Within HSE06 on r2SCAN geometries, an O atom (bonded to 1 In, 1 Ga and 1 Zn at 1.82 to 2.03 Å) in amorphous InGaZnO4 of low density (4.75 g/cm³) (defect-free, quenched sample 7) (remark: such values missed their lab check; a learned potential made the glass) is found to have a quadrupole coupling C_Q of ¹⁷O of 6.41 MHz.
Within LAK on r2SCAN geometries, an O atom (bonded to 2 In and 1 Zn; to 2 In and 2 Zn without the defect; 3.73 Å from the defect) at interstitial H (charge +1; as a hydroxyl; nearest metals Zn at 2.5 Å, Zn at 2.6 Å, In at 2.7 Å, In at 3.0 Å and Zn at 3.3 Å) in amorphous oxide with a metal composition of In:Ga:Zn = 5:1:6 (remark: such values missed their lab check; a learned potential made the glass) is found to have a quadrupole coupling C_Q of ¹⁷O of 4.02 MHz.